[r²SCAN] carbon replacing germanium at the interface between NiGe(010) and Ge(001), 1.55×10¹⁴ per cm² (remark: the Fermi level reaches a band edge; an idealized interface; this method failed its lab check): electron Schottky barrier height = 0.35 eV, Schottky barrier height for holes = 0.01 eV
[r2SCAN+rVV10] MoSi₂(001) on a Ta₂B(001) substrate: work per unit area to separate the interface into two free surfaces = 4.42 J/m^2, d_min (film–substrate) = 2.43 Å, contact potential difference = -0.43 eV